* baddeleyite-type hafnium(IV) oxide, (Ti_{Hf} + N_{i}) complex, overall spin moment 1 μB when the defect charge is +2, 0 μB when it is +1: DFT-r2SCAN (remark: a lower electronic state was found; the host also self-traps holes; such energies were too low in their lab check) vertical photoionization energy (hole release from charge +2) 3.20 eV